Calculated properties

Within rev-vdW-DF2, the band of the symmetric C-H stretch of CH2 bonded to C and N (one mode per cell) at the reacting site after the step (O)2Hf(NEtMe)2* + H2O → (O)2Hf(NEtMe)(OH)* + HNEtMe (earlier: Hf(NEtMe)4 binds at O-H and loses NEtMe as HNEtMe, then the grafted group loses NEtMe as HNEtMe to another O-H) on amorphous SiO2 surface carrying 4.1 × 10¹⁴ OH/cm² (1.5 nm² surface cell) (remark: one small patch, and a learned potential made the glass; the product may have lower forms) is found to have a mean bond length ⟨r⟩ of the stretching bonds of 1.108 angstrom.